1. LaRuI (P-3m1, trigonal): r2SCAN+rVV10 largest site-resolved magnetic moment 0.49 Bohr magnetons, J_s 0.06 T, magnitude of the spin polarisation P at the Fermi energy 33 %, magnetic energy difference ΔE = E_other − E_FM (lowest-energy other order) 0.0 meV per magnetic atom
2. Li₃VO₄ (I-42m, tetragonal): PBE E_form -2.38 eV atom⁻¹
3. Zr₃N₃I₂Cl₂ (P1, triclinic): r2SCAN+rVV10 E_form -1.79 eV atom⁻¹
4. ZnIn₂S₄ (I-42d, tetragonal): r2SCAN+rVV10 mass per unit volume 4.46 g/cm³, E_hull (compound itself excluded from the hull) 66 meV/atom, cohesion energy 3.53 eV atom⁻¹ [experiment: ZnIn2S4 (layered hexagonal): density = 4.38 g/cm³]